Calculated properties

AgBiW2O8 (No. 12)
functional: DD-r²SCANH with spin-orbit coupling
calculated energy band gap: 3.89 eV